Crystal	Symmetry	Functional	C33 [GPa]	C44 [GPa]	ν (Hill average)	Longitudinal acoustic velocity (polycrystalline average) [km/s]	Transverse wave speed c_T in a polycrystalline solid [km/s]	Θ_D (elastic) [K]
potassium thioantimonite	R3m	DFT-PBEsol	40.68	8.23	0.370	2.765	1.256	136.5